PBEsol run on AlZr₂C MAX phase (space group P6₃/mmc, no. 194), (112̄0) surface plane, 8.2 Å slab finished: mean distance to the closest neighbouring atom = 2.313 Å, extent of the slab's atomic coordinates along the surface normal = 6.458 Å, separation of the closest pair of atoms = 2.148 Å